Calculated properties

Pb5S4Se(11-20) surface (#166), 4.2 Å film by DFT (PBEsol) -> VBM depth below vacuum 4.83 eV
CuBiSeO(100) surface (#129), 3.9 Å film by DFT (PBEsol) -> conduction band minimum below the vacuum level 3.44 eV
1T-TiSe2 (#164), two-dimensional structure, 4 layers by r2SCAN+D3(BJ) -> cleavage energy 0.43 J m⁻²
InAl2BSb4 (R3m), (11-20) surface, 10.5 Å film by DFT (PBE) -> conduction band minimum below the vacuum level 4.14 eV
CdPbSeTe(11-20) surface (#160), 4.3 Å film by DFT-LDA (remark: doubtful: it includes the strain energy of another functional's geometry) -> surface formation energy 0.27 J m⁻²
AlGaN2 (#8), V_Al× center (site 1 of 3), 36-atom cell by PBE+D3(BJ) -> net μ_spin per cell 3 Bohr magnetons, maximum atom-resolved spin moment 0.571 Bohr magnetons
Mo2CaSrO8 (#82) by SevenNet-l3i5 (machine-learned potential) -> B0 66 GPa
SnSiC2 (#156), Al_Si center (site 1 of 3), 1 in 9 by DFT (PBEsol) -> theoretical maximum gap around the Fermi energy 0.873 eV, theoretical HOMO-LUMO gap 0.000 eV
L10 NiZn (P4/mmm), (110) surface, 3.8 Å film by DFT (PBE) -> mean nearest-neighbour distance 2.455 Å, vertical distance between the film's topmost and bottommost nuclei 2.287 Å, minimum nearest-neighbour distance 2.416 Å
Hf4ZrN5 (I4/m) by r2SCAN meta-GGA -> DOS near EF (about ±0.4 eV) 0.290 states/eV per atom
PtRu (#187) by vdW-DF-cx -> DOS near EF (about ±0.2 eV) 1.410 states/eV per atom, average electron speed at the Fermi level 3.534 10⁵ m/s
In3GaTe2Se2 (P3m1), As substituting for Te (next to 3 Ga), 1 in 8 by PET-OMat-S+D3(BJ) (machine-learned potential) -> substitution energy 0.69 eV
Al3In5Te8 (#5) by PET-OMat-S (machine-learned potential) -> G_VRH 12.52 GPa, Hill Young's modulus EH 30.99 GPa, highest Gamma-point phonon wavenumber of the calculated cell 297.3 cm^-1, Poisson's ratio (Voigt–Reuss–Hill average) 0.237, polycrystalline longitudinal sound velocity 2.601 km/s, shear sound speed (polycrystalline) 1.526 km/s
SnAl4O8 (#12), V_O× center (next to 3 Al), 26-atom cell, from the pure elements by PBE+D3(BJ) (remark: doubtful: it includes the strain energy of another functional's geometry) -> defect formation energy 6.28 eV
MgCu4Sn (F-43m), neutral H interstitial, 24-atom cell, from the pure elements by r2SCAN meta-GGA -> defect formation energy 0.54 eV
Sn2SiGeO8 (#71) by DFT (PBE) -> lattice parameter a 6.054 Å, lattice constant b 6.436 Å, unit cell dimension c 6.562 Å, mass density 6.054 g cm⁻³, mean nearest-neighbour distance 1.885 Å, Sn–neighbour distance averaged over the 6 closest atoms 2.059 Å
TaTiSi4 (#38), V_Ti× center, 30-atom cell, from the pure elements by MACE-MPA-0 (machine-learned potential) -> defect formation energy 3.13 eV
Te5Se3 (#221) by PET-OMAD-S (machine-learned potential) -> B0 70 GPa
CoWB(001) surface (#62), 6.6 Å film by DFT (PBEsol) -> WF 4.34 eV
HfO2(100) surface (#29), 7.8 Å film by r2SCAN+rVV10 -> theoretical minimum direct band gap 4.540 eV [measured: bulk HfO2 (phase not stated): smallest direct gap = 5.9 eV]
phi-In2Ag(101) surface (#140), 8.9 Å film by WC (remark: doubtful: it includes the strain energy of another functional's geometry) -> surface formation energy 0.66 J m⁻²
PtPdS2(100) surface (#10), 9.2 Å film by DFT (PBE) -> VBM depth below vacuum 5.42 eV
AlGaPSb (#160) by DFT (PBEsol) -> conduction-band effective mass 0.30 m_e
MoGeSi (#107), V_Mo× center, 27-atom cell by DFT (PBEsol) -> average outward displacement of the defect's nearest neighbors -0.019 Å, maximum atomic displacement in the host lattice 0.100 Å
La2Sb (#139) by revPBE -> DOS near EF (about ±0.2 eV) 1.349 states/eV per atom
MnLaAs (#129) by DFT (PBEsol) -> theoretical band gap Eg 0.00 eV
Pb6S3SeTe2 (#10) by PET-OMat-S (machine-learned potential) -> B0 46 GPa
AlBN2 (#38) by vdW-DF (remark: doubtful: the cell and its end members may not have kept one structure) -> excess enthalpy over a mechanical mixture of P-6m2 BN and P-6m2 AlN 203.7 meV/atom
α-SnO, H_i× center, 32-atom cell by PBE+D3(BJ) -> DOS near EF (about ±0.4 eV) 0.071 states/eV per atom
InYN2(110) surface (#123), 7.2 Å film by DFT (PBE) (remark: doubtful) -> DOS near EF (about ±0.2 eV) 0.078 states/eV per atom
HfGeO4 (I41/a), Zr substituting for Hf, 1 in 4 by PET-OMat-S (machine-learned potential) -> substitution energy 0.31 eV
NbTiSi4 (#22) by PET-OMAD-S (machine-learned potential) (remark: without LO-TO splitting) -> highest optical phonon frequency at Γ 410 cm^-1